First-principles data

omega-Ti, +1% uniaxial strain parallel to [11-20] by PBE => density of states N(E) averaged over approximately E_F ± 0.2 eV 0.983 states/eV per atom, average v_F 2.150 10⁵ m/s, strain energy 0.829 meV/atom, stress along the uniaxial loading direction (positive for tension) 1.557 GPa
Ge2InSbTe5 [P3m1], +1.6% axial strain along [1-100] at fixed cross-section by r2SCAN => density of states N(E) averaged over approximately E_F ± 0.2 eV 0.266 states/eV per atom
CaPb3 [Pm-3m] by r2SCAN (remark: doubtful) => density of states N(E) averaged over approximately E_F ± 0.2 eV 0.362 states/eV per atom, average v_F 5.575 10⁵ m/s
BiGaInN [P3m1] by PBE => density of states N(E) averaged over approximately E_F ± 0.2 eV 0.205 states/eV per atom, average v_F 9.399 10⁵ m/s
GeMoSi3Zr [Amm2], -0.75% uniaxial strain parallel to [100] by LDA => density of states N(E) averaged over approximately E_F ± 0.2 eV 0.401 states/eV per atom
Co2CuNi [Cmmm] by PBE => density of states N(E) averaged over approximately E_F ± 0.2 eV 1.123 states/eV per atom, average v_F 2.682 10⁵ m/s, spin polarization near the Fermi level -71.15 %, max. atomic spin moment m_s 1.659 μB
Ac2ZnSn [Fm-3m] by rSCAN => density of states N(E) averaged over approximately E_F ± 0.2 eV 0.790 states/eV per atom, average v_F 4.004 10⁵ m/s
WVO4 [Cmmm] by r2SCAN => density of states N(E) averaged over approximately E_F ± 0.2 eV 0.285 states/eV per atom, spin polarization near the Fermi level 74.60 %, max. atomic spin moment m_s 1.762 μB
In2NAs [R3m] by LAK => density of states N(E) averaged over approximately E_F ± 0.2 eV 0.091 states/eV per atom
orthorhombic GeNi [Pnma], under biaxial strain of +3% in the (001) plane, other dimensions fixed by PBE => density of states N(E) averaged over approximately E_F ± 0.2 eV 0.309 states/eV per atom
Ge7Pb [P3m1] by AM05+SOC => density of states N(E) averaged over approximately E_F ± 0.2 eV 0.146 states/eV per atom
Hf5NSi4 [R-3m] by r2SCAN => density of states N(E) averaged over approximately E_F ± 0.2 eV 0.405 states/eV per atom